DFT results

Task: estimate the r2SCAN result for the (110) surface of YCu3O4 (Pm-3n).
Answer: r²SCAN ΔE_ads(H) -1.50 eV